First-principles data

* CH$_3$N(a) → CH$_2$N(a) + H(a) on CoSi$_2$(110)-Co/Si: harmonic transition-state theory on r2SCAN+rVV10//rev-vdW-DF2 (remark: the same calculation in rev-vdW-DF2 missed its lab check on barriers) log10 of the forward rate constant in s⁻¹ (200 °C) -0.1, log10 of the forward rate constant in s⁻¹ (300 °C) 2.0, log10 of the forward rate constant in s⁻¹ (400 °C) 3.5, log10 of the backward rate constant in s⁻¹ (300 °C, per site at unit coverages) 7.6
* HCOOH* dissociating to HCO* + OH* on Ir(211) carrying 1.6 preadsorbed (EtCp) per square nanometre, slab cell with a surface area of 1.82 nm²: harmonic transition-state theory on optB88-vdW//rev-vdW-DF2 (remark: the same calculation in rev-vdW-DF2 missed its lab check on clean surfaces' barriers) log10 of the forward rate constant in s⁻¹ (200 °C) 6.9, log10 of the forward rate constant in s⁻¹ (300 °C) 7.9, log10 of the forward rate constant in s⁻¹ (400 °C) 8.6, log10 of the backward rate constant in s⁻¹ (300 °C, per site at unit coverages) 0.4